{"formula": "wurtzite aluminium arsenide", "case": "-1.2% uniaxial strain along [0001]", "xc": "DFT (PBEsol)", "calculated smallest direct gap [eV]": 1.594, "experiment": "unstrained AlAs (F-43m): smallest direct gap 3.0 eV (298 K)"}
{"formula": "Al2Mo2Ti", "sg": "P4/mbm, #127", "xc": "HSE06 hybrid DFT", "formation energy [eV/atom]": -0.3}